scalar-relativistic Hartree-Fock gives the Pt–Au pair (neutral atoms, isolated) (lowest electronic state found, relative to the separate atoms) (remark: not checked against measurements; lacks spin-orbit coupling, which matters here) an interaction energy (1.2 Å apart) of 141.4 eV, an interaction energy (1.3 Å apart) of 92.17 eV, an interaction energy (1.4 Å apart) of 61.20 eV, an interaction energy (1.5 Å apart) of 40.05 eV, an interaction energy (1.6 Å apart) of 26.11 eV and an interaction energy (1.8 Å apart) of 10.52 eV. r²SCAN + defect scattering theory gives off-center Cl on Al's site in Al3Ta (I4/mmm) (the 4d Al site, D022 structure) (remark: not checked against measurements; only the initial slope, as a whole at.% may add far less; spin-orbit coupling would change it) a residual resistivity in the dilute limit (averaged over directions) of 221 μΩ cm per at.%, a residual resistivity in the dilute limit (along a) of 178 μΩ cm per at.% and a residual resistivity in the dilute limit (along c) of 307 μΩ cm per at.%. r²SCAN+rVV10 gives HCl-covered rutile SnO2(110) (1.6 HCl/nm², initially bare) (1.29 nm² cell) (remark: sensitive to the slab's thickness) a number of broken back bonds in the cell of 0.0. HSE06 gives Y-doped wurtzite ZnO with Y on 8.33% of cation sites and charge-compensating vacancies on 4.17% of cation sites (stress-free, one quasi-random Zn42Y4O48 cell) (remark: the same calculation in r2SCAN+rVV10 missed its lab check) an optical permittivity perpendicular to c of 3.69 and an optical permittivity along c of 3.74. HSE06 ΔSCF on r²SCAN+rVV10 geometries gives an F atom (bonded to N; one of 3 alike) of intact adsorbed NF3 on hydroxylated monoclinic HfO2(-111), with 2.3 terminal OH and 2.3 bridging OH per nm² (coverage 0.76 per nm²) (remark: not checked against measurements; at best metastable, as a reacted form is lower; less sure, as electrons probably drifted into a level that the hole pulls down) a core-level F 1s binding-energy shift (relative to F bonded to N in gaseous NF3) of -1.06 eV. LDA predicts that lanthanum-doped TiO2 anatase (2 La in place of titanium and 1 vacant oxygen site in 16 formula units) (lowest arrangement found, stress-free, space group Pm, the ideal anatase cell's axes a ≤ b) (remark: not checked against measurements; the anatase cell is partly reconstructed; an anion lies between two sites, so this means little; functionals give different space groups; the cell is polar, so this may be a frozen ferroelectric's response; includes local shifts around the defects) has an ionic polarization from formal charges of 16.5 μC/cm². HSE06 gives V_O near the a-Hf0.5Zr0.5O2/a-SiO2 interface (0.3 Å into the amorphous Hf0.5Zr0.5O2 from interface 1, at a site bonded to 1 Si + 1 Zr) (remark: one site in one model; a metastable level; a lower structure may be missing; this method missed its lab check; includes rebonding) a vertical level above valence band of amorphous Hf0.5Zr0.5O2 (charge +1 to +2) of -0.03 eV, a relaxation energy after the vertical transition (charge +1 to +2) of 4.13 eV and a mass-weighted displacement ΔQ between the charge states (+2/+1) of 12.2 amu^½ Å. optB88-vdW//rev-vdW-DF2 gives the reaction Ti(N(CH3)2)2(NH2)* → Ti(N(CH3)2)(NH2)* + N(CH3)2* on N/Ti-terminated TiN(100) (remark: this method puts whole depositions too far uphill) a reaction energy (each species adsorbed separately) of 0.80 eV. LAK on r²SCAN geometries predicts that an O atom (bonded to 4 In; 2.81 Å from the defect) at interstitial H (charge -1; as H on metal; nearest metals In at 1.7 Å, In at 2.2 Å, Zn at 2.3 Å, Zn at 3.4 Å and In at 3.5 Å) in amorphous phase of In-Ga-Zn-O with 10:1:1 cation stoichiometry (remark: such values missed their lab check; a learned potential made the glass; usually not the lowest form at this charge; includes a lasting rearrangement of the glass) has a quadrupole coupling C_Q of ¹⁷O of 2.14 MHz. rev-vdW-DF2//r²SCAN+rVV10 predicts that the reaction O-Sn(NMe2)3* + O3 → O-Sn(NMe2)2(NMeCH2-OOOH)* (oxidant's insertion; following O-H* + Sn(NMe2)4 → O-Sn(NMe2)3* + HNMe2; the grafted Sn is bonded to one O of the surface) on silanol-terminated SiO2(101) in the α-cristobalite structure, α_OH = 4.9 OH/nm² (single silanols only) (1.63 nm² cell) (remark: not checked against measurements; a higher saddle may lie on the way; a lower path may exist; an electron probably moves on adsorption; one determinant describes ozone poorly; the surface has already gained unpaired spins) has an activation barrier (from the adsorbed state) of 0.40 eV and an overall barrier (largest rise from any state to a later one) of 0.40 eV. rev-vdW-DF2 gives CH3C(O)O adsorbed on Cu(111) a net Bader charge on the adsorbate of -0.62 e, a work function change on adsorption (one adsorbate per 0.9 nm²) of -0.43 eV and a highest harmonic wavenumber of the adsorbate of 3070 cm-1. PBEsol gives polar orthorhombic (Pca21) ZrO2 with Lu on 6.25% of the cation sites and compensating vacancies on 1.56% of the O sites ((001) film at -2% biaxial strain, one quasi-random Zr30Lu2O63 cell, single domain, axis 1 the long one and 3 along the polarization as counted from fluorite) (remark: not checked against measurements) an elastic constant C11 of 408 GPa, an elastic constant C22 of 373 GPa, an elastic constant C33 of 394 GPa, an elastic constant C23 of 145 GPa, an elastic constant C13 of 137 GPa and an elastic constant C12 of 193 GPa. rev-vdW-DF2 predicts that O2 on O-precovered Ir(111) (5.8 O/nm²) (1.03 nm² cell) (remark: this method missed its lab check on clean surfaces) has an adsorption energy (negative if bound) of -1.35 eV and a change in adsorption energy from the clean surface (positive if weaker) of 0.24 eV. r2SCAN gives an O atom (bonded to 1 In and 2 Ga at 1.83 to 2.10 Å) in amorphous phase of In-Ga-Zn-O with 1:3:2 cation stoichiometry (defect-free, quenched sample 5) (remark: such values missed their lab check; a learned potential made the glass) a quadrupole coupling C_Q of ¹⁷O of 4.63 MHz and a field-gradient asymmetry η of 0.41. ωB97M-V without VV10//ωB97X-D3(BJ) gives gaseous MoCpCl(CO) (name: carbonylchloro(cyclopentadienyl)molybdenum) (remark: not checked against measurements) a mean static electronic polarizability of 18.0 Å³. PBE0-D3(BJ) predicts that gaseous [Al(OtBu)3]2 has a dipole moment of 0.01 D, a HOMO energy of -7.18 eV, a computed HOMO-LUMO gap of 6.90 eV, a zero-point energy of 1998.0 kJ/mol, a standard entropy at 298 K of 1003 J/(mol K) and a harmonic wavenumber of the strongest infrared band of 3130 cm-1. HSE06 gives a Bi atom occupying a Ga lattice site (BiGa) in zinc-blende gallium arsenide (No. 216) a zero phonon line (hole capture at charge 0) of 0.81 eV. rev-vdW-DF2//r²SCAN+rVV10 gives the reaction MoCl5 → MoCl4* + Cl* at a full inhibitor layer of diethyl sulfide (bound by Et2S → C2H5S* + C2H5*; 2.7 per nm²) on clean (110) facet of W (1.48 nm² cell) (remark: not checked against measurements; from a constrained structure, not a true saddle; the inhibitors move aside, over an unknown barrier) a transition-state energy (relative to the separated reactants) of -2.78 eV, an activation barrier (from the adsorbed state) of 0.72 eV and a shift of the transition-state energy by the inhibitor (inhibited less uninhibited surface, each at its best site) of 3.36 eV. r2SCAN predicts that a Ga atom (bonded to 4 O; 3.77 Å from the defect) at interstitial H (charge +1; as a hydroxyl; nearest metals In at 2.5 Å, Zn at 2.6 Å, Zn at 2.8 Å, Ga at 2.9 Å and Zn at 3.2 Å) in a-InGaZnO4 at a low density of 5.53 g/cm³ (remark: such values missed their lab check; a learned potential made the glass) has a quadrupole coupling C_Q of ⁷¹Ga of 22.4 MHz and a field-gradient asymmetry η of 0.26. LC-ωPBE-D3(BJ)/SMD//B3LYP-D4 predicts that the aqueous oxidation of the Si-Si bond of Si(SiH3)(SnH3)(OH)-SiH3 (a cluster model of SiGeSn) by peracetic acid (3 further explicit waters, etchant at 1 mol/L, multistep oxidation) (remark: this method missed its lab check) has a Gibbs energy of the reactant complex relative to the separated reactants (25 °C) of 17.2 kJ/mol, a Gibbs energy of the first transition state relative to the separated reactants (Si-O forms and 2 H transfers, 25 °C) of 76.9 kJ/mol, a Gibbs energy of the intermediate relative to the separated reactants (adduct, 25 °C) of 81.4 kJ/mol, a Gibbs energy of the second transition state relative to the separated reactants (Si-O forms, Si-Si breaks, O-O breaks and 2 H transfers, 25 °C) of 106.6 kJ/mol and a Gibbs energy of the product complex relative to the separated reactants (25 °C) of -498.0 kJ/mol. HSE06 on r²SCAN geometries gives an O atom (bonded to 4 In at 2.13 to 2.31 Å) in amorphous In2O3 (defect-free, quenched sample 4) (remark: such values missed their lab check; a learned potential made the glass) a quadrupole coupling C_Q of ¹⁷O of 1.99 MHz. PBEsol predicts that Al3Pt5 (No. 55) (r2SCAN structure, axes c < a < b) has a ballistic conductance per area (across the (111) plane) of 0.349 ×10¹⁵ S/m². RPBE + defect scattering theory gives interstitial Sc in Al2Sc (Fd-3m) (having pushed one Al off its site) (remark: not checked against measurements; less reliable, as a host atom has left its site) a residual resistivity in the dilute limit of 47.6 μΩ cm per at.%. PBE0-D3(BJ) on r²SCAN+rVV10 geometries gives one HCl molecule in amorphous SiO2 with one OH group per six Si atoms (Si36O75H6 model) (at one cell's lowest site, centred 3.1 Å from the nearest atom of the undisturbed glass, closest contact H to O 1.87 Å) (remark: not checked against measurements; the glass is a bond-switching model) a solution energy (from the free gas, negative if bound) of -0.43 eV.